DFT results

Crystal  Space group  System  Functional  Remark  Result
YbAuIn2  Cmcm, orthorhombic  (001) facet, slab thickness = 3.8 Å  HSE06  -  computed energy gap 0.0 eV
Au2CuSn3  P6_322, hexagonal  -  r2SCAN+D3(BJ)  -  formation energy -0.1 eV/atom
Bi2O2S  Pnnm, orthorhombic  (001) facet, slab thickness = 7.6 Å  r2SCAN  -  surface formation energy 0.5 J/m2
Ca6PdBi2  P-62m, hexagonal  -  LDA  -  density of states within about 0.2 eV of the Fermi energy 0.742 states/eV per atom
Ti2Mo2C3  P-1, triclinic  -  HSE06  -  density of states within about 0.4 eV of the Fermi energy 0.350 states/eV per atom
Ru2PtNiAl4  P4/mmm, tetragonal  -  r2SCAN  -  volume per atom 13 Å3/atom
Nb2RhAl3  P6_3/mmc, hexagonal  -  SCAN  doubtful: it includes the strain energy of another functional's geometry  formation energy -0.7 eV/atom
L12 TaCo3  Pm-3m, cubic  As at the Ta position, 1-in-8 replacement  HSE06  -  density of states within about 0.4 eV of the Fermi energy 0.377 states/eV per atom